Simulation summary

According to HSE06 on r2SCAN geometries, an In atom (bonded to 5 O; 3.08 Å from the defect) at interstitial H (charge +1; as a hydroxyl; nearest metals Zn at 2.5 Å, Ga at 2.6 Å, In at 2.6 Å, Zn at 2.9 Å and In at 3.1 Å) in a-InGaZnO4 (cooling rate 270 K/ps) (remark: such values missed their lab check, which had only other elements; a learned potential made the glass) has a ¹¹⁵In quadrupolar coupling constant C_Q of 267 MHz.